First-principles data

Si(110) with a monolayer of H (one on each outermost Si atom), etch step (*Si)SiF3 + H2O(g) → *SiH + SiF3(OH)(g) (H2O breaking the last Si-Si back bond; once the site has reacted with 2 HF), 1.25 nm² cell by HSE06-D3(BJ)//r2SCAN+rVV10 (remark: its k-points omit Γ, so the gap may be too wide) → computed pre-reaction bandgap of the thin slab with surface states 2.50 eV, HOMO level of the slab before the etch step (E_vac = 0) -5.80 eV, position of the slab's lowest empty level prior to reaction, with the vacuum level set to zero -3.30 eV